DFT results

Compound; Case; Functional; Remark; Et − Ev (-1/-2), a-Y₂O₃ [eV]
O vacancy in the vicinity of the a-SiO₂/a-Y₂O₃ interface; 2.7 Å into the amorphous Y2O3 from interface 1, at a site bonded to 4 Y; TASK; "one site in one model; the glass itself may hold the carrier; not converged with the cell's size; the same calculation in HSE06 missed its lab check"; 4.57